formula, symmetry, theory, mean atomic volume [Å3/atom]
InGa3As2P2, "Pmm2, orthorhombic", SCAN, 22.7